Calculated properties

Calculations on substitutional H on an O site in amorphous In-Ga-Sn-Zn oxide, In:Ga:Sn:Zn = 2:1:1:2 (Fermi level at the conduction band minimum, against ½O2 and ½H2) with DD-PBE0 (remark: a learned potential made the glass; not checked against measurements; some of its traps are shallow in r2SCAN, and may ionise in a larger cell; at some sites another trap is over 1 eV lower) yield a formation energy standard deviation among defect sites, charge -1 of 0.52 eV.

Calculations on an O vacancy in amorphous In-Si-Zn oxide (In:Si:Zn = 3:1:2) (Fermi level at the conduction band minimum, against ½O2) with HSE06 (relaxed in HSE06) (remark: a learned potential made the glass; not checked against measurements) yield a formation energy standard deviation among defect sites, charge +2 of 0.63 eV.

Calculations on interstitial H in amorphous Ga-Sn-Zn oxide (Ga:Sn:Zn = 1:2:4) (Fermi level at the conduction band minimum, against ½H2) with HISS (remark: a learned potential made the glass; not checked against measurements) yield a formation energy standard deviation among defect sites, charge +1 of 0.23 eV, a formation energy standard deviation among defect sites, charge -1 of 0.43 eV and an intersite standard deviation of the energy of formation at charge -1 (hydride centres only at charge -1) of 0.38 eV.

Calculations on Cl_O in amorphous In-Zn oxide (In:Zn = 5:1) (Fermi level at the conduction band minimum, against ½Cl2 and ½O2) with DFT-HSE06 (remark: a learned potential made the glass; not checked against measurements; some sites trap no further electrons) yield a formation energy standard deviation among defect sites, charge +1 of 0.34 eV.

Calculations on an O vacancy in amorphous In-Mg oxide (In:Mg = 5:1) (Fermi level at the conduction band minimum, against ½O2) with HISS (remark: a learned potential made the glass; not checked against measurements) yield a formation energy standard deviation among defect sites, charge +2 of 0.84 eV.

With DFT-r2SCAN, we obtain for V_O in a-In-Sn-O (In:Sn = 1:1) (Fermi level at the conduction band minimum, against ½O2) (remark: a learned potential made the glass; not checked against measurements; some of its traps are shallow in r2SCAN, and may ionise in a larger cell) a formation energy standard deviation among defect sites, charge 0 of 0.53 eV.

Calculations on an O vacancy in amorphous In-Ga-Sn oxide (In:Ga:Sn = 1:1:1) (Fermi level at the conduction band minimum, against ½O2) with HSE06 (relaxed in HSE06) (remark: a learned potential made the glass; not checked against measurements) yield a formation energy standard deviation among defect sites, charge +2 of 0.72 eV.

Calculations on one H atom captured in an O vacancy in a-InSnZnO_x (In:Sn:Zn = 1:1:1) (Fermi level at the conduction band minimum, against ½O2 and ½H2) with DFT-r2SCAN (remark: a learned potential made the glass; not checked against measurements; some of its traps are shallow in r2SCAN, and may ionise in a larger cell; at some sites another trap is over 1 eV lower) yield a formation energy standard deviation among defect sites, charge -1 of 0.80 eV.

Calculations on an O vacancy in amorphous Sn-Zn oxide (Sn:Zn = 2:1) (Fermi level at the conduction band minimum, against ½O2) with DD-PBE0 (remark: a learned potential made the glass; not checked against measurements) yield a formation energy standard deviation among defect sites, charge +2 of 0.69 eV.

With DD-PBE0, we obtain for H_i in a-Ga-Sn-O (Ga:Sn = 1:1) (Fermi level at the conduction band minimum, against ½H2) (remark: a learned potential made the glass; not checked against measurements; some of its traps are shallow in r2SCAN, and may ionise in a larger cell) a formation energy standard deviation among defect sites, charge -1 of 0.41 eV.

Calculations on Cl on O's site in amorphous In-Ga-Zn oxide (In:Ga:Zn = 4:2:3) (Fermi level at the conduction band minimum, against ½Cl2 and ½O2) with DFT-HSE06 (remark: a learned potential made the glass; not checked against measurements; some of its traps are shallow in r2SCAN, and may ionise in a larger cell) yield a formation energy standard deviation among defect sites, charge -1 of 0.77 eV.

Calculations on an H at an O vacancy site in amorphous In Sb oxide with In and Sb in the atomic ratio 5:1 (Fermi level at the conduction band minimum, against ½O2 and ½H2) with HISS (remark: a learned potential made the glass; not checked against measurements) yield a formation energy standard deviation among defect sites, charge +1 of 0.38 eV.

With DFT-r2SCAN, we obtain for interstitial F in amorphous Ga-Zn oxide (Ga:Zn = 1:2) (Fermi level at the conduction band minimum, against ½F2) (remark: a learned potential made the glass; not checked against measurements) a formation energy standard deviation among defect sites, charge -1 of 0.26 eV.

Calculations on Cl_O in amorphous In-Ga oxide (In:Ga = 1:1) (Fermi level at the conduction band minimum, against ½Cl2 and ½O2) with DFT-HSE06 (remark: a learned potential made the glass; not checked against measurements) yield a formation energy standard deviation among defect sites, charge +1 of 0.34 eV.

With DFT-HSE06, we obtain for O interstitial in low-density amorphous InGaZnO4 (5.53 g/cm³) (Fermi level at the conduction band minimum, against ½O2) (remark: a learned potential made the glass; not checked against measurements, and a related check on crystals missed) a formation energy standard deviation among defect sites, charge -2 of 0.38 eV.

Calculations on a-In-Sn-Zn-O (In:Sn:Zn = 4:1:1) containing an H_i defect (Fermi level at the conduction band minimum, against ½H2) with HSE06 (relaxed in HSE06) (remark: a learned potential made the glass; not checked against measurements) yield a formation energy standard deviation among defect sites, charge +1 of 0.25 eV and an intersite standard deviation of the energy of formation at charge -1 (hydride centres only at charge -1) of 0.34 eV.

Calculations on F_i in a-Ga-Zn-O (Ga:Zn = 1:1) (Fermi level at the conduction band minimum, against ½F2) with HISS (remark: a learned potential made the glass; not checked against measurements) yield a formation energy standard deviation among defect sites, charge -1 of 0.35 eV.

Calculations on an H at an O vacancy site in amorphous Sn Zn oxide with Sn and Zn in the atomic ratio 1:1 (Fermi level at the conduction band minimum, against ½O2 and ½H2) with DFT-HSE06 (remark: a learned potential made the glass; not checked against measurements) yield a formation energy standard deviation among defect sites, charge +1 of 0.53 eV.